{"formula": "HfW2N3", "sg": "I4/mmm", "xc": "GGA-PBEsol", "remark": "doubtful", "electronic density of states near the Fermi level (within about 0.2 eV) [states/eV per atom]": 0.507}